DFT results

We ran PBEsol on a neutral P-on-Br antisite in Zn2PBr in I-42d (32-atom cell) (remark: doubtful: the moment doesn't fit the electron count, so bands are partly filled on this k-mesh) and found that its calculated largest gap near EF is 1.486 eV and its calculated E_LUMO − E_HOMO is 0.000 eV. We ran optPBE-vdW on Ga substituting for Si in YRh4Si2 in P42/mnm, #136 (1 in 8) (remark: doubtful: it includes the strain energy of another functional's geometry) and found that its ΔE_sub is 0.82 eV. We ran r²SCAN+rVV10 on Ta2Mo2S7Te in P3m1 and found that its DOS near EF (about ±0.4 eV) is 0.387 states/eV per atom. We ran r²SCAN on MgZnCd2O4 in Pmmm, #47 (remark: doubtful: it includes the strain energy of another functional's geometry) and found that its formation energy referenced to the Pmmm phases of MgCd3O4 and MgZn3O4 is 89.68 meV/atom. When Ir3NiSi2 in P-4m2, #115 is calculated with optB86b-vdW, the DOS near EF (about ±0.4 eV) is 0.626 states/eV per atom. When a neutral Sn vacancy (site 1 of 3) in Sr2CaZn3Sn4 in P-4m2, #115 (30-atom cell) is calculated with PBEsol, the DOS near EF (about ±0.4 eV) is 0.321 states/eV per atom. When Mo substituting for Hf in CrHfAs2 in P-3m1, #164 (1 in 8) is calculated with r²SCAN, the lattice parameter a is 3.691 Å, the length of lattice vector c is 6.180 Å, the mean dopant–neighbour distance over the 8 closest atoms is 2.763 Å and the relative variation of the volume per atom is -1.417 %. When Hf4IrAs (101) in P4/mcc, #124 (6.3 Å film) is calculated with PET-OMat-S (machine-learned potential), the surface energy is 1.60 J/m². We ran MACE-MPA-0 (machine-learned potential) on Pt2Au2Cu3 in P-1, #2 and found that its lowest optical phonon frequency at Γ (imaginary shown as negative) is 60.95 cm-1. When Cs2SiH2F4 (010) in C2/m, #12 (11.8 Å film) is calculated with r²SCAN-L, the VBM depth below vacuum is 5.54 eV. When Zn substituting for Cu in copper germanium sulfide in Imm2, #44 (1 in 10) is calculated with r²SCAN, the DOS near EF (about ±0.4 eV) is 0.121 states/eV per atom. When a neutral Te vacancy in In2STe2 in Fdd2, #43 (30-atom cell, from the pure elements) is calculated with r²SCAN, the defect formation enthalpy ΔHf is 1.34 eV. When IrAsTe in P21/c, #14 is calculated with PBEsol, the bulk modulus B0 is 147 GPa. When HfPtSi (010) in P21/m, #11 (5.8 Å film) is calculated with r²SCAN, the nearest-neighbor distance averaged over all atoms is 2.531 Å, the film thickness t from the outermost nuclear positions is 4.303 Å and the closest atom–atom distance is 2.368 Å. We ran PET-MAD-S 1.6 (machine-learned potential) on SrScCuSSe2 (110) in Cmcm, #63 (7.5 Å film) and found that its surface energy is 0.67 J/m². We ran HSE06 on SrCaAuO2Cl in P2/m, #10 and found that its mass density is 5.247 g/cm3, its nearest-neighbor distance averaged over all atoms is 2.285 Å, its lattice parameter a is 6.770 Å, its length of lattice vector b is 3.894 Å, its length of lattice vector c is 9.680 Å and its interaxial angle β in the conventional cell is 103.5 deg. When Ge substituting for W in 2H-tungsten ditelluride (1 in 8) is calculated with HSE12s (remark: doubtful), the net spin magnetisation per cell is 0.500 Bohr magnetons and the maximum spin magnetic moment on a single atom is 0.058 Bohr magnetons. When Pd substituting for Pt in Sr5PtAg2 in P-1, #2 (1 in 4) is calculated with HSE06 (remark: doubtful: it includes the strain energy of another functional's geometry), the ΔE_sub is 0.56 eV. When the (001) surface of FeCoNi3 in Cmcm (3.5 Å film) is calculated with PBEsol, the magnetic moment per atom is 1.37 Bohr magnetons per atom. We ran TPSS on Pb4Cd3SnSe8 in Pm, #6 and found that its calculated largest gap near EF is 0.405 eV and its calculated E_LUMO − E_HOMO is 0.405 eV. We ran r²SCAN on BaSrPt2Sn6 in Amm2, #38 and found that its average distance between Sr and its 17 nearest neighbours is 3.721 Å. We ran r²SCAN+D4 on Bi substituting for Cd (site 2 of 3) in Cd2HgS3 in P1, #1 (1 in 12) (remark: doubtful: it includes the strain energy of another functional's geometry) and found that its ΔE_sub is 2.37 eV. When a neutral B vacancy (site 3 of 4) in GaB4P5 in R3m, #160 (40-atom cell) is calculated with r²SCAN, the DOS near EF (about ±0.4 eV) is 0.145 states/eV per atom. When MnV3Cr3Ru in Pmmm, #47 is calculated with AM05 (remark: doubtful: it includes the strain energy of another functional's geometry), the formation energy referenced to the Pmmm phases of V4Cr3Ru and Mn4Cr3Ru is -36.89 meV/atom. When B2 CaHg (110) (15.8 Å film) is calculated with PBEsol, the surface energy is 0.66 J/m². We ran TM on an ultrathin sheet of ThOHCl in R-3m, #166 (1 layer) and found that its VBM depth below vacuum is 7.96 eV. We ran r²SCAN on Ag2S in P212121 and found that its formation energy per atom is -0.12 eV/atom. In experiments on Ag2S (rhombic, P21/c), the formation enthalpy is -32 kJ/mol (298 K). We ran r²SCAN+SOC on IrInO4 (001) in P21/c, #14 (7.8 Å film) (remark: doubtful: it includes the strain energy of another functional's geometry) and found that its surface energy is 1.52 J/m². When a neutral Ag vacancy (4-fold site) in Ag5F3Br2 in C2/m, #12 (30-atom cell, from the pure elements) is calculated with LDA (remark: doubtful: it includes the strain energy of another functional's geometry), the defect formation enthalpy ΔHf is 0.46 eV. We ran r²SCAN+D3(BJ) on Ca4AlGa3As4O4 in Cm, #8 (remark: doubtful: it includes the strain energy of another functional's geometry) and found that its formation energy per atom is -1.89 eV/atom. We ran LDA on Ta5Mo3 in C2/m, #12 and found that its DOS near EF (about ±0.2 eV) is 0.795 states/eV per atom. When a (010) film of MoPt2Si2Ge (about 9 Å thick (on the ordered crystal's own axes), with Sn for the outermost Si) is calculated with r²SCAN, the DOS near EF (about ±0.2 eV) is 0.767 states/eV per atom.